Simulation summary

LiBa2In3 in Cm
functional: r2SCAN+rVV10
density: 5.39 g/cm³
energy above competing phases: 23 meV/atom
cohesive energy: 2.86 eV/atom
states at Fermi level: 0.50 per eV per atom

Ca5Cr3O12 in Pnma
functional: DFT-r2SCAN
density: 3.30 g/cm³
energy above competing phases: -1 meV/atom
cohesive energy: 5.51 eV/atom
states at Fermi level: 0.29 per eV per atom

B24CaTi11 in R-3m
functional: DFT-r2SCAN
density: 4.35 g/cm³
energy above competing phases: 56 meV/atom
cohesive energy: 6.62 eV/atom
states at Fermi level: 0.15 per eV per atom

Al72AuLa23 in P-6m2
functional: DFT-r2SCAN
density: 4.15 g/cm³
energy above competing phases: 44 meV/atom
cohesive energy: 4.11 eV/atom
states at Fermi level: 0.33 per eV per atom

HfTiC in C2/m
functional: DFT-r2SCAN
density: 8.82 g/cm³
energy above competing phases: 72 meV/atom
cohesive energy: 6.92 eV/atom
states at Fermi level: 0.56 per eV per atom

MgSSeZn in P3m1
functional: DFT-r2SCAN
density: 3.66 g/cm³
energy above competing phases: 24 meV/atom
cohesive energy: 3.41 eV/atom

Ba2Ga3Sn in Fmmm
functional: DFT-r2SCAN
density: 5.48 g/cm³
energy above competing phases: -6 meV/atom
cohesive energy: 3.29 eV/atom
states at Fermi level: 0.29 per eV per atom

Cr3CsO8 in Pnma
functional: r2SCAN+U
density: 3.73 g/cm³
energy above competing phases: 6 meV/atom